Computed values

SevenNet-l3i5 (machine-learned potential) gives W5Ag in Cmmm a shear modulus (Hill average) of 80.07 GPa, a Young's modulus (Hill average) of 217.4 GPa, a Poisson's ratio (Hill average) of 0.358, a longitudinal speed of sound in a polycrystal of 4.572 km/s, a transverse speed of sound in a polycrystal of 2.151 km/s and an elastic Debye temperature of 283.5 K.
HISS gives the (001) face of Ti₆CO₂ in Pnnm (t_film = 17.8 Å) a work function of 2.96 eV.
evGW0@PBEsol gives a sheet of SnZnTe2 in P63mc (1 layer) a calculated band gap of 2.31 eV.
DFT-PBEsol predicts that HgGa₄P₄Se in R3m (remark: without LO-TO splitting) has a top optical phonon of 369 cm⁻¹.
r2SCAN+D3(BJ)+SOC predicts that RuRh₅Pd₂ in I4/mmm has a density of states within about 0.4 eV of the Fermi level of 1.259 states/eV per atom.
r2SCAN+rVV10 gives an osmium-for-ruthenium substitution (Os_Ru) in PdRuF₆ in R3̄ (1 out of 4) (remark: doubtful: the cells may be in different spin or electronic states, so their differences needn't come from the stated change) a substitution energy of 0.37 eV.
OFR2 predicts that a zinc-for-titanium substitution (Zn_Ti) in HfGa2-type TiAl₂ (1 out of 8) (remark: doubtful: it includes the strain energy of another functional's geometry) has a substitution energy of 1.74 eV.
hybrid DFT (HSE06) gives a neutral zirconium monovacancy (V_Zr) (next to 6 Mg and 6 Zr) in Mg₄Zr₅ in I4/mmm (27-atom host supercell, Zr-rich regime) (remark: doubtful: it includes the strain energy of another functional's geometry) a defect formation energy of 1.53 eV.